{"compound": "InGaZnO4 (R3m) with Sn on 6.25% of the Zn sites (7.7×10²⁰ cm⁻³)", "system": "crystal with Ga and Zn in separate layers, periodic array of neutral dopants, at the undoped r2SCAN lattice, no spin-orbit coupling", "method": "DFT (r2SCAN)", "remark": "not checked against measurements; one dopant per cell can't show mixed charge states", "number of free electrons per dopant": 2}
{"compound": "amorphous mixed oxide of indium, gallium and zinc in the atomic proportions 1:4:1", "system": "12 Zn atoms, melt-quench model no. 5, without defects", "method": "DFT (r2SCAN)", "remark": "such values missed their lab check; a learned potential made the glass", "mean size of the quadrupole coupling C_Q of ⁶⁷Zn (over all) [MHz]": 23.6, "mean size of the quadrupole coupling C_Q of ⁶⁷Zn (over the 7 bonded to 4 O) [MHz]": 26.2, "mean size of the quadrupole coupling C_Q of ⁶⁷Zn (over the 5 bonded to 5 O) [MHz]": 19.9}
{"compound": "zinc-blende InP", "system": "indium on the phosphorus site, net spin moment: 2 μB for charge +2, 3 μB for charge +1", "method": "HISS", "remark": "the spin is unsure; such barriers missed their lab check, and real ones can be far lower", "Marcus capture barrier (electron capture at charge +2) [eV]": 0.52, "classical capture barrier from the configuration-coordinate curves (hole capture at charge +1) [eV]": 0.00, "Marcus capture barrier (hole capture at charge +1) [eV]": 0.01}
{"compound": "bare Ge(100), with buckled dimers (p(2×2))", "system": "C atom (bonded to 2 O and C) of intact adsorbed EtCOOH, coverage 0.78 per nm²", "method": "r2SCAN+rVV10", "shortest bond length C-O [Å]": 1.24, "longest bond length C-O [Å]": 1.30, "bond length C-C [Å]": 1.49, "height above the adsorbate-free surface's top heavy atom [Å]": 2.2}
{"compound": "hydroxylated m-HfO2(-111) slab with 2.3 singly coordinated and 2.3 bridge-bonded OH groups per nm² of surface", "system": "F atom (in F3S; bonded to S; F-S 1.70 Å) of reacted SF4 (split into F3S (on O) and F (on Hf)), surface coverage 0.76 nm⁻²", "method": "HSE06 ΔSCF on r2SCAN+rVV10 geometries", "remark": "not checked against measurements; other products may be lower", "core-level F 1s binding-energy shift (relative to F bonded to S in gaseous SF4, a mean over 4 such atoms) [eV]": -4.07}
{"compound": "cubic magnesium cadmium telluride Mg3CdTe4", "space_group": "P-43m, no. 215", "system": "carbon dopant on a cadmium site, alloy with an ordered atomic arrangement", "method": "DD-RSH-CAM", "zero phonon line (electron capture at charge +1) [eV]": 2.07, "relaxation energy (electron capture at charge +1) [eV]": 0.34, "mean phonon energy (electron capture at charge +1) [meV]": 25, "lower bound on the Huang Rhys factor (electron capture at charge +1)": 13.6, "classical barrier to nonradiative capture (electron capture at charge +1) [eV]": 2.23, "emission peak if radiative (electron capture at charge +1) [eV]": 1.73}
{"compound": "CH2CCHCHCHCCH adsorbed on the Rh (100) facet", "method": "optB88-vdW//rev-vdW-DF2", "remark": "the same calculation in rev-vdW-DF2 missed its lab check on binding energies", "harmonic free energy of adsorption at 10 Pa (200 °C) [eV]": -4.57, "harmonic free energy of adsorption at 10 Pa (300 °C) [eV]": -4.21, "harmonic free energy of adsorption at 10 Pa (400 °C) [eV]": -3.85}
{"compound": "cubic nickel silicide NiSi2", "space_group": "Fm-3m, no. 225", "system": "freestanding 1.24 nm thick membrane with (111) surface orientation, made, 12 atomic layers, Si termination top and bottom, bulk-truncated d12(Si–Ni) = 0.78 Å, ordered N adatoms (8 nm⁻²) on the top face only, 300 K, I ∥ [1-21]", "method": "PBEsol on rescaled r2SCAN geometries", "remark": "not checked against measurements", "ballistic conductance per width [G₀/nm]": 7.13, "ballistic conductance per cross-sectional area [×10¹⁵ S/m²]": 0.443, "ratio to the bulk's ballistic conductance per area": 0.729, "ratio to the bulk's conductivity (at the same constant relaxation time)": 0.551, "ratio to the clean film's ballistic conductance (along the same crystal direction)": 0.802}
{"compound": "α-cristobalite SiO2(101) with 4.9 single silanols per nm²", "system": "band of the rock of CH3 bonded to C (mixed with the wag of CH2 bonded to C and Zn; C-C stretch of CH3 bonded to C; the lower in wavenumber of 2 such; one mode per cell) at the reacting site after the step O-SiMe3* + ZnEt2 → O-ZnEt* + SiMe3Et (earlier: SiMe3(NMe2) binds at O-H and loses NMe2 as HNMe2), 1.6 nm² cell", "method": "rev-vdW-DF2", "remark": "such values missed their lab check in r2SCAN+rVV10; the product may have lower forms", "harmonic wavenumber [cm-1]": 945}
{"compound": "tetragonal iridium oxide IrO2", "space_group": "P4_2/mnm, no. 136", "system": "gallium diffusing by the vacancy mechanism, Ir-site species + V_Ir pair, chemical-potential range cut off by elemental precipitation or spontaneous vacancies, stability against other compounds not imposed", "method": "DFT (r2SCAN)", "remark": "this method missed its lab check; diffusion in real samples may be far faster", "activation energy of diffusion with equilibrium vacancies (Ir-rich) [eV]": 8.70, "activation energy of diffusion with equilibrium vacancies (O-rich) [eV]": 5.84}
{"compound": "polar orthorhombic (Pca21) ZrO2 with Ti on 12.5% of the cation sites", "system": "clamped to the polar phase's (001) plane at +2% biaxial strain, in its own lowest orientation, one quasi-random Zr28Ti4O64 cell", "method": "DFT-PBEsol", "remark": "not checked against measurements", "shortest edge of the pseudocubic cell [Å]": 4.968, "middle edge of the pseudocubic cell [Å]": 5.107, "longest edge of the pseudocubic cell [Å]": 5.346}
{"compound": "α-Al2O3", "system": "iridium dopant on an aluminum site, charge +1, spin 1/2, about C3 symmetry, nucleus: Al with 6 O at 1.84 to 1.99 Å, 3.57 Å from the atom with the most spin, mean of 3 alike", "method": "DD-PBE0 on HSE06 geometries", "quadrupole coupling eQVzz/h of ²⁷Al [MHz]": 2.80, "net spin on the atom (in its Voronoi cell) [electrons]": 0.001}